Calculated properties

crystal  system  theory  remark  result
SiBr3 adsorbed on Mo(321)  -  r²SCAN+rVV10//rev-vdW-DF2  the same calculation in rev-vdW-DF2 missed its lab check; some starts fell apart, so it may be short-lived  formation energy relative to HBr(g), SiH4(g) and H2(g) -4.36 eV
O-vacancy defect in a-In-Ga-Zn-O of metal composition In:Ga:Zn = 3:1:1 (atomic)  mean over 5 sites with 3 In around the O site, Fermi level at the conduction band minimum, against ½O2  HSE06 hybrid DFT  a learned potential made the glass; not checked against measurements  E^f (q = +2) 2.67 eV
CH3C(C)C(CH)CH3(ads) on Ru(10-11)  -  r²SCAN+rVV10//rev-vdW-DF2  the same calculation in rev-vdW-DF2 missed its lab check  formation energy (reference species: CH4(g), H2(g)) 3.87 eV
H_O in a-GaZnO (Ga:Zn = 1:1)  mean of 5 sites with 1 Ga + 3 Zn neighbors, E_F = E_CBM, relative to ½O2 and ½H2  HSE06 hybrid DFT  a learned potential made the glass; not checked against measurements  E^f (q = +1) 3.85 eV
CH2C(CH2)O(ads) on Pt(111)  -  rev-vdW-DF2  this method missed its lab check  formation energy relative to CH4(g), H2O(g) and H2(g) 2.65 eV
F_O in low-density a-InGaZnO4 (5.53 g/cm³)  O site with bonds to Zn (1.84, 1.87 Å) and In (2.11 Å) before defect formation, ε_F at the CBM, μ = ½E(F2) and ½E(O2)  r2SCAN meta-GGA  a learned potential made the glass; not checked against measurements; one site in one model; may include the glass's own relaxation; includes a lasting rearrangement of the glass  E^f (q = +1) -1.32 eV
F_i defect in amorphous In-Zn oxide, cation ratio In:Zn = 5:1  fluoride bridging three In atoms when the charge is -1, In–F bonds 2.18 Å, 2.21 Å and 2.23 Å long, E_F at the conduction band bottom, F chemical potential taken from ½F2  HSE06 hybrid DFT  a learned potential made the glass; not checked against measurements; one site in one model  E^f (q = -1) -2.92 eV
vacant Ge site near the interface between a SiO2 layer and the underlying Si0.75Ge0.25(001) held at the in-plane lattice constant of Si  0.5 Å into the Si0.75Ge0.25 from interface 1, at a site bonded to 1 Ge + 3 Si, Fermi level at the VBM of Si0.75Ge0.25, against Ge  r2SCAN meta-GGA  one site in one model; not checked against measurements  defect formation energy E_f for q = -1 1.80 eV